GGA-PBEsol run on MoSi2-type AlAu₂, Pt on the Al site, 1 in 9 finished: electronic density of states near the Fermi level (within about 0.4 eV) = 0.282 states/eV per atom
HSE06+D3(BJ) run on monoclinic zirconium titanium vanadium sulfide (Zr₂TiVS₈) in P2/m, Cl on the S site (site 4 of 4), 1 in 16 finished: electronic density of states near the Fermi level (within about 0.4 eV) = 0.011 states/eV per atom, net spin magnetisation per cell = 3 μB, highest spin magnetic moment among all atomic sites = 1.784 μB
r2SCAN+SOC run on monoclinic P₂SiZr in Pm, Sn on the Si site, 25% Sn finished: electronic density of states near the Fermi level (within about 0.4 eV) = 0.071 states/eV per atom
r²SCAN run on orthorhombic calcium gold nitride (Ca₂AuN) in Cmcm, (110) facet, 3.4 Å film finished: conduction band minimum below the vacuum level = 1.90 eV
N12-SX run on Ag2ZnSnS4 in I-42m, Nb substituting for Sn, 1 in 4 finished: computed energy separation between the highest filled and lowest empty states = 0.623 eV, net spin magnetisation per cell = 0.999 μB, highest spin magnetic moment among all atomic sites = 0.728 μB
r²SCAN run on C15 TaV2 in Fd-3m, Pb substituting for Ta, 1 in 8 (remark: doubtful) finished: substitutional energy = 1.36 eV
HISS run on orthorhombic CoIn₂ intermetallic in Fddd, (100) facet, 3.9 Å film (remark: doubtful: it includes the strain energy of another functional's geometry) finished: surface energy γ = 0.09 J/m²
GGA-PBEsol run on arsenic dioxide, P on the O site (site 1 of 3) in a sheet, 1 in 16 (remark: doubtful) finished: conduction band minimum below the vacuum level = 6.29 eV
r2SCAN+D3(BJ)-ATM run on tetragonal TiAgAl₂ intermetallic in P4mm, neutral Ag vacancy, 32-atom cell finished: electronic density of states near the Fermi level (within about 0.4 eV) = 0.515 states/eV per atom
GGA-PBEsol run on GdAlO3 perovskite in Pnma, As substituting for Al, 1 in 8 finished: net spin magnetisation per cell = 56 μB, highest spin magnetic moment among all atomic sites = 6.863 μB
r²SCAN run on trigonal titanium tantalum aluminum carbide (Ti₃TaAl₂C₂) in P3m1, Hf on the Ti site (site 2 of 3), 1 in 12 finished: electronic density of states near the Fermi level (within about 0.4 eV) = 0.352 states/eV per atom
GGA-PBEsol run on cadmium dibromide, Tl on the Cd site in a sheet, 1 in 12 finished: substitutional energy = 1.32 eV
GGA-PBEsol run on rhombohedral cesium rubidium scandium sulfide (CsRb₃Sc₄S₈) in R3m finished: atomic volume = 24.0 Å³/atom
LDA (VWN) run on C15 LaRh2 in Fd-3m, Au substituting for Rh, 1 in 16 (remark: doubtful: the average over energy may be far from the value at the Fermi level itself, and can even change the other way) finished: electronic density of states near the Fermi level (within about 0.4 eV) = 0.635 states/eV per atom
r2SCAN-L run on WMoS3Se in Pmc21, Sb substituting for S (site 3 of 3), 1 in 12 (remark: doubtful: it includes the strain energy of another functional's geometry) finished: substitutional energy = 2.45 eV
HSE run on MgLaPt in P4/nmm, (100) surface, 8.4 Å film finished: WF = 3.10 eV